First-principles data

monoclinic CsNbOF4 (C2, monoclinic)
functional: HSE06
theoretical E_gap: 6.30 eV

trigonal MgZn3TeS3 (P3m1, trigonal)
functional: HSE06
theoretical E_gap: 1.33 eV

CuAsO2 (Pbcm)
functional: HSE06
theoretical E_gap: 2.95 eV

tetragonal Cd2InGaGe2N6 (I-42d, tetragonal)
functional: DD-r2SCANH with spin-orbit coupling
theoretical E_gap: 1.95 eV